Computed values

Within HSE06 (partly with r2SCAN force constants) + T-matrix and Boltzmann transport, the As_i defect in 4H-silicon carbide (4H polytype, +5 charge state, defect concentration 1×10²⁰ cm⁻³, free-carrier scattering neglected, directionally averaged) (remark: the same calculation in r2SCAN missed its lab check on dopants that give free carriers; the defect's scattering is probably a little low; from a small supercell, whose images affect the defect strongly) is found to have a lattice thermal conductivity κL at 300 K for a boundary mean free path of 20 nm of 20.2 W/m·K, a lattice thermal conductivity κL at 300 K for a boundary mean free path of 100 nm of 38.3 W/m·K and a lattice thermal conductivity κL at 300 K for a boundary mean free path of 1000 nm of 73.8 W/m·K.